First-principles data

CH$_{3}$O adsorbed on Ru(10$\bar{1}$5) precovered with 1.2 dmpd per nm², 1.69 nm² cell, dmpd: 2,4-dimethylpentadienyl by optB88-vdW//rev-vdW-DF2 (remark: the same calculation in rev-vdW-DF2 missed its lab check on clean surfaces) → formation energy (gas-phase references: CH$_{4}$, H$_{2}$O, H$_{2}$) -0.02 eV
Hf/N-terminated HfN(100) with adsorbed Hf(HF)(NH)F2 by r2SCAN+rVV10//rev-vdW-DF2 (remark: the same calculation in rev-vdW-DF2 missed its lab check; some starts fell apart, so it may be short-lived) → formation energy ΔE$_{f}$ with respect to solid hafnium and gaseous HF, NH$_{3}$ and H$_{2}$ -7.01 eV
Pt(CH$_{3}$)(CO)$_{2}$_ads on platinum (111) by RPBE//rev-vdW-DF2 (remark: the same calculation in rev-vdW-DF2 missed its lab check; a ligand is bound by another atom than usual) → formation energy ΔE$_{f}$ with respect to solid platinum and gaseous CH$_{4}$, H$_{2}$O and H$_{2}$ 4.24 eV
N on O's site in amorphous Ga-Zn oxide (Ga:Zn = 1:2), at an O site originally bonded to Ga at 1.86 Å, Ga at 1.88 Å, Zn at 1.96 Å, Fermi level at the conduction band minimum, against ½N2 and ½O2 by HSE (remark: a learned potential made the glass; not checked against measurements, and a related check on crystals missed; one site in one model) → formation energy in charge state +1 6.04 eV, formation energy in charge state -1 3.23 eV